Formula; Symmetry; lab value; Theory; Remark; D_calc [g/cc]
alpha-MnMoO4; C2/m; density = 4.05 g/cm³ (α, 297 K, pycnometry); r2SCAN+U; -; 4.14
Fe4Pd5; I4/mmm; -; r²SCAN; -; 10
CsEr2Cu3S5; Cmcm; -; r²SCAN; -; 5.95
CsVMo2O8; P-3m1; -; r2SCAN+U; -; 3.68
Mn2FeGe; F-43m; -; r²SCAN; elastically unstable; 7.68
CuZn2Ta2O8; C2/c; -; r²SCAN; -; 7.82
Ca2GeAs2; Cmc21; -; r²SCAN; elastically unstable; 4.13
PbGaF5; I4/m; -; r²SCAN; -; 6.37